| compound | case | functional | remark | result |
|---|---|---|---|---|
| CO adsorbed on dried amorphous SiO2, with strained, exposed Si and 1.4 free OH per nm² | coverage 0.69 per nm², reacted: its C on 1 O and 1 Si, inserted into a surface bond, and in the surface 1 Si-O bond opened | HSE06-D3//r2SCAN+rVV10 | the same calculation in r2SCAN+rVV10 missed its lab check; one small patch, and a learned potential made the glass; the surface is metastable, as it has a lower form; other products may be lower | reactive adsorption energy from the gas (negative if exothermic) -0.74 eV |
| AlH3I_ad → AlH3_ad + I_ad on Al-terminated γ-TiAl (110) | - | rev-vdW-DF2 | this method missed its lab check; a bond is so stretched that an adsorbate may be little more than its pieces | activation energy from the adsorbed reactant 0.52 eV |
| clean AlN(10-10) surface with an adsorbed Rh_4 cluster | unreacted with the surface | DFT-PBEsol | the same calculation in r2SCAN+rVV10 missed its lab check; a larger cell may hold a lower, longer shape | energy of the heaped or upright form less the flat-lying form 0.32 eV |
| vitreous In2O3 | reaction In-O + HF → In-F + H-O of one molecule with one In-O bond, final state of the reaction at one typical site: 2.14 Å bond, attacked In with 6 O neighbors, leaving O with 3 In neighbors, angles to the bond 100° and 118° | r2SCAN+rVV10 | a learned potential made the glass; other bonds change too; the molecule falls apart with no barrier; the attacked bond doesn't fully break | net charge on the attacked In by Bader partitioning 1.98 e; Bader effective charge of the departing O atom -1.31 e; Bader charge q of the F from the incoming molecule -0.81 e; atoms-in-molecules (AIM) net charge of the transferred hydrogen 0.65 e |